Calculated properties

compound, symmetry, case, functional, result
Bi2O3 (bismuth oxide), P64, -, DD-RSH-CAM with spin-orbit coupling, theoretical excess of the least direct gap over the band gap by DD-RSH-CAM 0.10 eV
Nb2Fe, Pmmm, -, GGA-PBEsol, bulk modulus 198 GPa
CuHgPo2, R-3m, -, r²SCAN+rVV10, relative energy of the chalcopyrite form 1 meV per atom
HgCd3S4 (mercury cadmium sulfide), Pm-3m, -, r²SCAN+rVV10, formation energy -0.58 eV/atom
CsTl3In4Se6 (cesium thallium indium selenide), C2/m, (001) surface plane, r²SCAN+rVV10, surface energy 0.32 J/m2
Ru2Nb2O5 (ruthenium niobium oxide), P21/m, -, r²SCAN, magnetic moment 0.00 μB/atom
K3Ti2NH3OF15, P1, -, r²SCAN, bulk modulus 9 GPa
Sr3Tc4O12 (strontium technetium oxide), R-3m, -, r²SCAN, largest atomic moment 1.19 μB; magnetisation 0.00 T; size of the spin polarisation at Fermi level 0.00 %